First-principles data

PtAuSb2 (P-3m1), on the lattice of PtAuBi2
functional: DFT-r2SCAN
average DOS within approximately ±0.2 eV of the Fermi level: 0.451 states/eV per atom
average electron speed at the Fermi level: 6.285 10⁵ m/s